Calculations on gaseous Hf(CH2Ph)Cl3 (name: (benzyl)trichlorohafnium) with ωB97M-V without VV10//ωB97X-D3(BJ) (remark: not checked against measurements) yield a static isotropic electronic polarizability α_iso of 23.8 Å³.